Crystal & Space group & System & Method & Result \\
\hline
monoclinic nickel metasilicate & No. 15 & - & r²SCAN+U & shear modulus 61 GPa; Young's modulus 157 GPa \\
CsGdCdTe3 & Cmcm & - & r²SCAN+rVV10 & net magnetic moment 0.00 μB/atom \\
triclinic Li$_2$Mn$_3$B$_3$O$_9$ & No. 2 & - & Meep, on r²SCAN+U with the gap of HSE06 & wire grid's extinction ratio at 193 nm 5.6 dB; wire grid's transmittance at 193 nm 68 % \\
tetragonal Ta$_5$Se$_2$ & No. 139 & - & Eliashberg theory (on r²SCAN's linear response, with PBEsol's spin-orbit correction) & coherence length without defects in r2SCAN, with any correction for spin-orbit coupling 57 nm; product of λ and the phonons' mean square energy in r2SCAN, with any correction for spin-orbit coupling 154 meV²; logarithmic mean energy of the phonons that couple in r2SCAN, with any correction for spin-orbit coupling 11.8 meV \\
rhombohedral Bi$_4$SeS$_2$(0001) slab & No. 166 & - & r²SCAN+D4 & surface energy 0.17 J/m2 \\
Cu5Zn2Ge & Pm & - & r2SCAN & shear modulus 50 GPa; Young's modulus 134 GPa \\
orthorhombic Al$_5$As$_3$S$_3$ & No. 25 & - & HSE06 & calculated least direct gap 2.25 eV \\
orthorhombic Ru$_2$CoSc$_3$ & No. 65 & - & r2SCAN & volume 16.1 Å³/atom \\
tetragonal UMg$_2$CaN$_4$ & No. 139 & - & r2SCAN & formation energy -1.33 eV/atom \\
LaCrTeO6 & P-31c & (10-12) surface & r2SCAN & ionization energy 4.80 eV \\
hexagonal Co$_5$Mn & No. 189 & - & r2SCAN & formation energy 0.09 eV/atom \\
tetragonal MnLiN$_2$ & No. 122 & j: 1.2, double counting: fixed, bands: r2scan, kelvin: 600 & r²SCAN+DMFT at 600 K with J = 1.2 eV and a fixed double counting, paramagnetic, with an assumed rate for phonons & paramagnet's resistivity at 600 K by DMFT 239 μΩ cm \\